Calculated properties

* ZrSiO4 [I41/amd], Sb on Si's site, in the growth that favours it most, with chemical potentials relative to the elements of -2.29 eV for Sb and -7.11 eV for Si: r2SCAN with HSE06 band edges (remark: not converged with the cell's size; not checked against measurements) defect formation energy ΔH_D,q (q = +1, E_F = E_V) -0.59 eV, defect formation energy ΔH_D,q (q = 0, E_F = E_V) 3.10 eV, defect formation energy ΔH_D,q (q = -1, E_F = E_V) 6.88 eV, defect formation energy with E_F halfway between the VBM and CBM 2.63 eV